| crystal | space group | case | theory | remark | result |
|---|---|---|---|---|---|
| TiSiSb | - | (100) film, about 9 Å thick (on the ordered crystal's own axes), with V for the outermost Ti | GGA-PBEsol | - | work function 4.6 eV |
| MgZnSi$_{2}$O$_{6}$ | C2/c | - | HSE12 | - | calculated energy band gap 6.5 eV |
| Ba3SrTa2O9 | P63/m | N substituting for O (5-fold site), 1 in 18 | r2SCANh | doubtful | calculated maximum bandgap in the neighbourhood of the Fermi energy 2.069 eV |
| Hf4Se7Te | P3m1 | neutral Te interstitial, 36-atom cell, from the pure elements | rVV10 | - | E$_{f}$ 2.5 eV |
| Ta$_{3}$NbV(010) surface | C2/m | 4.5 Å film | HSE06 hybrid DFT | - | mean density of states in a window of roughly ±0.2 eV centred on E$_{F}$ 1.001 states/eV per atom |
| Pt$_{5}$PdTe$_{12}$ | C2/m | Cl atom occupying a Te lattice site (ClTe) (site 1 of 4), 1 in 24 | r2SCAN+D3(BJ) | - | mean density of states in a window of roughly ±0.4 eV centred on E$_{F}$ 0.350 states/eV per atom |
| Cu$_{6}$BiAsTe$_{8}$ | Amm2 | - | PET-OMAD-S (machine-learned potential) | - | Voigt–Reuss–Hill shear modulus 12.96 GPa; E$_{VRH}$ 36.07 GPa; ω$_{max}$(Γ) of the simulation cell 201.2 cm-1; mixing energy relative to Cu$_{3}$AsTe$_{4}$ and Cu$_{3}$BiTe$_{4}$ in the I-42m structure 5.549 meV/atom; Poisson's ratio (Voigt–Reuss–Hill average) 0.391; isotropic aggregate V$_{P}$ 3.349 km/s |
| La3Pt4Ge2 | C2/m | - | GGA-PBEsol | - | mean density of states in a window of roughly ±0.2 eV centred on E$_{F}$ 0.668 states/eV per atom |
| Zr$_{3}$NbCu$_{2}$(101) surface | P4/mmm | 9.3 Å film | HSE06 hybrid DFT | doubtful: it includes the strain energy of another functional's geometry | surface energy per unit area 1.9 J m⁻² |
| TiNbWN3 | P-6 | neutral W-on-Ti antisite, 36-atom cell | GGA-PBEsol | - | mean density of states in a window of roughly ±0.4 eV centred on E$_{F}$ 0.153 states/eV per atom |
| Nb$_{4}$NiInC$_{2}$ | P-6m2 | neutral antisite In on the Nb sublattice (InNb) (site 2 of 2), 32-atom cell, from the pure elements | OFR2 | doubtful: it includes the strain energy of another functional's geometry | E$_{f}$ 2.1 eV |
| Mg$_{2}$YGa$_{4}$(100) surface | C2/c | 8.1 Å film | HISS | - | work function 3.9 eV |
| modified spinel zinc silicate | - | Bi atom occupying a Si lattice site (BiSi), 1 in 4 | r2SCAN meta-GGA | - | length of lattice vector a 5.822 angstrom; unit-cell parameter b 11.99 angstrom; cell length c 8.496 angstrom; average of the 4 shortest interatomic distances from the doping site 2.114 angstrom; change in cell volume per atom 7.142 % |
| CoGa$_{2}$(010) surface | Fddd | 8.7 Å film | MACE-MPA-0 (machine-learned potential) | - | surface energy per unit area 1.3 J m⁻² |
| Sb$_{2}$AsS$_{2}$ | - | neutral Sb vacancy defect (VSb) (3-fold site) in a sheet, 30-atom cell | HSE06 hybrid DFT | - | calculated maximum bandgap in the neighbourhood of the Fermi energy 0.809 eV; calculated gap between the highest occupied and lowest unoccupied levels 0.000 eV |
| Y$_{3}$Mn$_{4}$Sn$_{4}$ | Immm | - | HSE06 hybrid DFT | - | calculated energy band gap 0.0 eV |
| Sn$_{6}$SiO$_{8}$ | F-43m | - | MACE-MPA-0 (machine-learned potential) | - | Voigt–Reuss–Hill shear modulus 11.03 GPa; E$_{VRH}$ 28.88 GPa; elastic stiffness constant C$_{11}$ 32.33 GPa; elastic stiffness constant C$_{12}$ 21.57 GPa; elastic stiffness constant C$_{44}$ 17.77 GPa; Poisson's ratio (Voigt–Reuss–Hill average) 0.309 |
| Rb$_{2}$MgFeH$_{6}$(11-20) surface | P-3m1 | 9.0 Å film | GGA-PBEsol | - | surface energy per unit area 0.3 J m⁻² |
| SnGe$_{3}$Se$_{3}$Te | R3m | Cu atom occupying a Sn lattice site (CuSn), 1 in 4 | r2SCAN meta-GGA | - | length of lattice vector a 3.988 angstrom; cell length c 45.19 angstrom; average of the 3 shortest interatomic distances from the doping site 2.347 angstrom; change in cell volume per atom 0.115 % |
| CsAgSnCl$_{6}$(11-20) surface | P312 | 10.2 Å film | GGA-PBEsol | - | surface energy per unit area 0.2 J m⁻² |
| Ba$_{2}$CaAl$_{2}$P$_{4}$ | C2/m | - | HSE06 hybrid DFT | - | mean separation ⟨d⟩ between aluminum and its 4 closest neighbors 2.423 angstrom |
| KAlSeTe | I2$_{1}$2$_{1}$2$_{1}$ | - | GGA-PBEsol | - | calculated energy band gap 2.4 eV |
| TaWSiC$_{3}$ | Cm | - | GGA-PBEsol | - | volume per atom 12 Å³/atom |
| L21 MnIr$_{2}$Ga | - | Fe atom occupying a Mn lattice site (FeMn), 1 in 8 | PBEsol+DMFT | - | maximum dynamically screened moment of a d shell in the paramagnetic state 3.750 μB; maximum short-time (τ = 0) d-shell moment 3.886 μB |
| Sn2Ge3 | Cm | - | WC | - | mean density of states in a window of roughly ±0.4 eV centred on E$_{F}$ 0.090 states/eV per atom |
| KCuS | Pnma | I atom occupying a S lattice site (IS), 1 in 8 | HSE06 hybrid DFT | - | ΔE$_{sub}$ 1.9 eV |
| Ba2SiO4 | P21/m | (010) surface, 11.4 Å film | r2SCAN meta-GGA | - | VBM depth below vacuum 5.4 eV |
| Mg3HgTe4 | P-43m | Ga substituting for Hg, 1 in 4 | r2SCAN meta-GGA | - | total spin magnetic moment of the cell 0.926 μB; highest spin moment of any atom 0.210 μB |
| Ti$_{4}$FeZn(110) surface | P4/mmm | 8.3 Å film | MS0 | doubtful | work function 3.9 eV |
| Pt4Pd4Bi | I4/mmm | - | GGA-PBEsol | without LO-TO splitting | highest-frequency Γ mode without LO–TO splitting 186 cm-1 |
| PbCdSnSe$_{3}$ | C2 | - | r2SCANh | - | median photon energy of the optical transitions 3.210 eV |
| Ag$_{2}$PdSnF$_{8}$(110) surface | P-1 | 7.5 Å film | r2SCAN meta-GGA | - | VBM depth below vacuum 6.9 eV |